Simulation summary

Calculations on C10H24Cu2N4O8 (space group P-1) (at 2 GPa) with HSE06+D3(BJ) (remark: not the ground state) yield a largest spin moment on one atom of 0.721 μB.

Calculations on orthorhombic ScVO₃ (space group No. 62) (uniaxial strain ε = -0.5% along [010]) with r2SCAN+D3(BJ)-ATM yield a largest spin moment on one atom of 1.590 μB.